DFT results

1. BaB6 (Pm-3m), (110) surface, 9.0 Å film: MACE-MPA-0 (machine-learned potential) specific surface energy 1.86 J/m²
2. orthorhombic SrAu₂SnSe₄ (I222), (100) surface plane, 10.2 Å thick layer: LDA (remark: doubtful: it includes the strain energy of another functional's geometry) specific surface energy 0.74 J/m²
3. rhombohedral Pb₃CdS₂Se₂ (R-3m), (10-10) surface plane, 3.6 Å thick layer: r²SCAN+rVV10 specific surface energy 0.55 J/m²
4. tetragonal Pd₂Ge (I4/mmm), (101) surface plane, 13.3 Å thick layer: LDA (remark: doubtful: it includes the strain energy of another functional's geometry) specific surface energy 1.13 J/m²
5. YHf4Co5 (P4/mmm), (101) surface, 9.2 Å film: MACE-MPA-0 (machine-learned potential) specific surface energy 2.00 J/m²
6. rhombohedral Pt₂Cu₃Al₂ (R3m), (11-20) surface plane, 4.1 Å thick layer: r2SCAN specific surface energy 1.69 J/m²
7. monoclinic Cs₂In₂As₂O (C2/m), (010) surface plane, 10.8 Å thick layer: MS-PBEl (remark: doubtful: it includes the strain energy of another functional's geometry) specific surface energy 0.37 J/m²
8. monoclinic InAlPAs (Cm), (010) surface plane, 8.2 Å thick layer: HSE06 specific surface energy 0.70 J/m²
9. tetragonal Ba₂SnBi₂ (P4/mbm), (100) surface plane, 16.8 Å thick layer: r2SCAN (remark: doubtful: the reference from which the result counts may be unsound) specific surface energy 0.29 J/m²
10. monoclinic KCaBrI₂ (P2₁/m), (100) surface plane, 17.5 Å thick layer: PBEsol specific surface energy 0.17 J/m²
11. orthorhombic Pt₆Ni₅Zn (Immm), (001) surface plane, 11.4 Å thick layer: PET-OMat-S (machine-learned potential) specific surface energy 2.08 J/m²
12. tetragonal RhNi₄Cu₄ (I4/mmm), (100) surface plane, 7.6 Å thick layer: r2SCAN specific surface energy 2.04 J/m²
13. orthorhombic Ru₄Ni (Immm), (001) surface plane, 13.1 Å thick layer: LDA (remark: doubtful: it includes the strain energy of another functional's geometry) specific surface energy 3.22 J/m²
14. inverse trirutile WV₂O₆, (100) surface plane, 4.6 Å thick layer: PBEsol specific surface energy 1.17 J/m²
15. tetragonal Zr₄CuGa (P4/mcc), (101) surface plane, 8.1 Å thick layer: HSE06 (remark: doubtful: it includes the strain energy of another functional's geometry) specific surface energy 1.68 J/m²
16. tetragonal ordered Mg₀.₅Zn₀.₅Zr₂ (P4/mmm), (110) surface plane, 8.9 Å thick layer: SCAN+rVV10 (remark: doubtful: it includes the strain energy of another functional's geometry) specific surface energy 1.74 J/m²
17. tetragonal VW₈ (I4/mmm), (110) surface plane, 19.9 Å thick layer: BEEF-vdW (remark: doubtful: it includes the strain energy of another functional's geometry) specific surface energy 3.40 J/m²
18. monoclinic Ca₃Ni₂Ga₃ (C2/m), (010) surface plane, 10.2 Å thick layer: LDA (remark: doubtful: it includes the strain energy of another functional's geometry) specific surface energy 1.45 J/m²
19. Mg2LaSnGe (I4mm), (100) surface, 8.8 Å film: LDA (remark: doubtful: it includes the strain energy of another functional's geometry) specific surface energy 1.11 J/m²
20. full-Heusler MgPd₂Sb, (110) surface plane, 4.6 Å thick layer: r2SCAN specific surface energy 0.76 J/m²
21. tetragonal CoPt₂ (I4₁/amd), (001) surface plane, 11.4 Å thick layer: PBEsol specific surface energy 2.78 J/m²
22. VIr8 (I4/mmm), (110) surface, 11.4 Å film: PBEsol specific surface energy 3.19 J/m²
23. tetragonal Hf₄TiN₄ (I4/m), (001) surface plane, 4.5 Å thick layer: PBEsol specific surface energy 1.80 J/m²
24. monoclinic Cs₂ZrCl₄Br₂ (C2/m), (001) surface plane, 12.2 Å thick layer: PBEsol specific surface energy 0.04 J/m²
25. orthorhombic B₅P₂AsSb₂ (Imm2), (010) surface plane, 3.4 Å thick layer: HISS (remark: doubtful: it includes the strain energy of another functional's geometry) specific surface energy 0.89 J/m²
26. tetragonal CoCu₅Al (I4mm), (100) surface plane, 6.5 Å thick layer: SevenNet-0 (machine-learned potential) specific surface energy 1.62 J/m²
27. cubic AcOH (F-43m), (110) surface plane, 8.3 Å thick layer: r2SCAN specific surface energy 0.75 J/m²
28. cubic MgHfNiZn (F-43m), (110) surface plane, 11.1 Å thick layer: PBEsol specific surface energy 1.66 J/m²
29. KAg2PSe4 (I-42m), (100) surface, 13.7 Å film: HISS (remark: doubtful: it includes the strain energy of another functional's geometry) specific surface energy 0.17 J/m²
30. V4Ru4Ni5 (I4/m), (101) surface, 10.4 Å film: PBEsol specific surface energy 2.92 J/m²
31. monoclinic Co₃In₂O₈ (C2/m), (110) surface plane, 4.9 Å thick layer: PBEsol specific surface energy 1.34 J/m²
32. hexagonal CaIn₂ (P6₃/mmc), (11-20) surface plane, 4.9 Å thick layer: vdW-DF (remark: doubtful: it includes the strain energy of another functional's geometry) specific surface energy 0.70 J/m²